First-principles data

* vanadium diphosphide [C2/m, monoclinic]: r²SCAN mean bond length between the V site and its 8 nearest neighbours 2.455 Å